{"compound": "CH3C(CH)OH/Ir(211)", "method": "rev-vdW-DF2", "remark": "this method missed its lab check", "formation energy relative to CH4(g), H2O(g) and H2(g) [eV]": 1.64}
{"compound": "Ta(CH3OH)(NH) adsorbed on the N termination of epsilon-TaN(10-11)", "method": "r²SCAN+rVV10//rev-vdW-DF2", "remark": "the same calculation in rev-vdW-DF2 missed its lab check", "ΔE_form, energy zero set by solid Ta and CH4, H2O, NH3 and H2 gases [eV]": -0.75}
{"compound": "adsorbed SiF2I on Si-terminated tetragonal WSi2(112)", "method": "r²SCAN+rVV10//rev-vdW-DF2", "remark": "the same calculation in rev-vdW-DF2 missed its lab check; some starts fell apart, so it may be short-lived", "ΔEf [HF(g)/SiH4(g)/HI(g)/H2(g) reference] [eV]": -4.46}
{"compound": "substitutional N on the O site in amorphous In-Zn-O (In:Zn = 1:3)", "system": "at an O site with original Zn–O bonds of 1.92 and 2.15 Å and In–O bonds of 2.17 and 2.43 Å, EF at the CBM, referenced to ½N2 and ½O2", "method": "DD-PBE0", "remark": "a learned potential made the glass; not checked against measurements, and a related check on crystals missed; one site in one model; includes a lasting rearrangement of the glass", "defect formation energy, q = -1 [eV]": 3.61}
{"compound": "F_O in a-InGaZnO4 (cooling rate 270 K/ps)", "system": "original O coordination: 1 Ga at 1.90 Å, 2 Zn at 1.98 and 2.05 Å, 1 In at 2.19 Å, electron chemical potential at the CBM, referred to half a molecule each of F2 and O2", "method": "HISS", "remark": "a learned potential made the glass; not checked against measurements; one site in one model", "defect formation energy, q = +1 [eV]": -0.38}
{"compound": "CHCHCCH on the Ni/Si-terminated NiSi(010) surface (b < a < c setting)", "method": "rev-vdW-DF2", "remark": "this method missed its lab check", "formation energy w.r.t. CH4(g) + H2(g) [eV]": 4.01}
{"compound": "Mo(NH2)(HF)F5 adsorbed on Mo/N-terminated β-Mo2N(001)", "method": "rev-vdW-DF2", "remark": "this method missed its lab check; some starts fell apart, so it may be short-lived", "formation energy taking Mo(s), HF(g), NH3(g) and H2(g) as the reference states [eV]": -5.68}
{"compound": "SiBr2Cl adsorbate on the silicon-terminated (111) face of TiSi2 in the C54 structure", "method": "rev-vdW-DF2", "remark": "this method missed its lab check", "ΔEf [HCl(g)/SiH4(g)/HBr(g)/H2(g) reference] [eV]": -3.34}